Formula & System & Theory & Remark & Segregation energy E$_{seg}$ relative to the centre of the film (negative if favourable) [eV per La] \\
\hline
a free-standing (101) film of 6 cation layers cut from tetragonal (P42/nmc) HfO2 & indexed on a 3.6 × 3.6 × 5.2 Å cell, 1×2 cell, bare, doped with 2 La for Hf and 1 O vacancy per 89 Å² cell, dopants in the outermost cation layer & r2SCAN+rVV10 & this method missed its lab check; the doped film is only metastable; the doped film is only metastable with the dopants in the middle & -1.906 \\